Compound  System  Functional  Remark  Result
m-Hf0.5Zr0.5O2 (001) slab in vacuum (P21/c, 6 cation layers)  layer-ordered Hf/Zr, (2×1) surface cell, no adsorbates, 1 Be on Hf sites with 1 O vacancy per 53 Å² cell, dopants in the middle layers  one-shot HSE06 on r2SCAN+rVV10 orbitals and geometries  not checked against measurements; the k-mesh can miss a band edge  ionization potential, face with the higher vacuum level before doping 8.91 eV; IE at the face with the lower vacuum level in the undoped film 8.11 eV; electron affinity on the side that had the higher vacuum level in the undoped film 3.64 eV; EA of the face with the lower vacuum level before doping 2.85 eV; calculated E_g (counting any surface states) 5.27 eV
slab model of the tetragonal ZrO2 (101) surface (P42/nmc, free-standing, 6 cation layers)  indexing cell 3.6 × 3.6 × 5.2 Å, adsorbates: none, defects per 45 Å² cell: 1 Ba_Zr and 1 V_O, dopant location: middle layers  one-shot HSE06 on r2SCAN+rVV10 orbitals and geometries  not checked against measurements; includes the doped film's leaving its phase; the k-mesh can miss a band edge  IE (higher-E_vac face) 7.94 eV; ionization energy of the surface with the lower vacuum level 7.49 eV; E_EA on the high-vacuum-level side of the film 2.65 eV; electron affinity of the surface with the lower vacuum level 2.20 eV; calculated E_g (counting any surface states) 5.29 eV
freestanding (201)-oriented antipolar Pbca ZrO2 thin film with a thickness of 12 cation layers  clean slab, indexed to a 10.1 × 5.3 × 5.1 Å bulk cell  r2SCAN+rVV10  not checked against measurements; the k-mesh can miss a band edge  IP (average of both sides) 6.11 eV; χ (mean of both faces) 2.04 eV; calculated E_g (counting any surface states) 4.07 eV
freestanding (100)-oriented antipolar Pbca HfO2 thin film with a thickness of 6 cation layers  indices based on a 10.0 × 5.2 × 5.0 Å unit cell, -3% in-plane biaxial strain, no adsorbates  HSE06 on r2SCAN+rVV10 geometries  not checked against measurements; it may have no barrier to the lower form; only metastable; the k-mesh can miss a band edge  IE (higher-E_vac face) 8.49 eV; ionization energy of the surface with the lower vacuum level 8.43 eV; E_EA on the high-vacuum-level side of the film 3.22 eV; electron affinity of the surface with the lower vacuum level 3.16 eV
a free-standing (001) film of 6 cation layers cut from monoclinic (P21/c) ZrO2  2×1 cell, bare, doped with 1 Ca for Zr and 1 O vacancy per 54 Å² cell, dopants in the middle layers  one-shot HSE06 on r2SCAN+rVV10 orbitals and geometries  not checked against measurements; the doped film is only metastable; the k-mesh can miss a band edge  IE (higher-E_vac face) 8.89 eV; ionization energy of the surface with the lower vacuum level 8.45 eV; E_EA on the high-vacuum-level side of the film 3.83 eV; electron affinity of the surface with the lower vacuum level 3.39 eV; calculated E_g (counting any surface states) 5.06 eV
unsupported 6-cation-layer (100) slab cleaved from ferroelectric o-HfO2 (Pca21)  polar axis c, unpassivated 1×2 cell, 1 Ce replacing Hf in a 51 Å² cell, dopants at mid-thickness  r2SCAN+rVV10  not checked against measurements; the k-mesh can miss a band edge  IE (higher-E_vac face) 7.67 eV; ionization energy of the surface with the lower vacuum level 7.56 eV; E_EA on the high-vacuum-level side of the film 5.75 eV; electron affinity of the surface with the lower vacuum level 5.65 eV; calculated E_g (counting any surface states) 1.92 eV
a free-standing (001) film of 6 cation layers cut from monoclinic (P21/c) ZrO2  2×1 cell, bare, doped with 2 Ga for Zr and 1 O vacancy per 54 Å² cell, dopants in the middle layers  r2SCAN+rVV10  not checked against measurements; the doped film is only metastable; the k-mesh can miss a band edge  IE (higher-E_vac face) 8.09 eV; ionization energy of the surface with the lower vacuum level 8.02 eV; E_EA on the high-vacuum-level side of the film 3.92 eV; electron affinity of the surface with the lower vacuum level 3.86 eV; calculated E_g (counting any surface states) 4.16 eV
a free-standing (110) film of 6 cation layers cut from rutile (P42/mnm) TiO2  2×1 cell, bare, doped with 1 La for Ti and 1 F for O per 38 Å² cell, dopants in the middle layers  one-shot HSE06 on r2SCAN+rVV10 orbitals and geometries  not checked against measurements; the k-mesh can miss a band edge  IE (higher-E_vac face) 8.45 eV; ionization energy of the surface with the lower vacuum level 6.90 eV